PBEsol predicts that a (010) slab of TiVS2 (approximately 12 Å thick, indexed in the ordered unit cell, with Zr on the outermost Ti sites) has a density of states within about 0.2 eV of the Fermi energy of 0.672 states/eV per atom.
PBE+D3(BJ) gives a two-dimensional (2D) nanosheet of LaNbN2Cl2 in R3m (1-layer) an energy of cleavage of 0.28 J m⁻².